Computed values

NiMoO₃ [P6₃22, No. 182] by r²SCAN+U → D_calc 6.43 g/cm³, energy above the convex hull of competing phases 129 meV/atom, N(E_F) 0.04 per eV per atom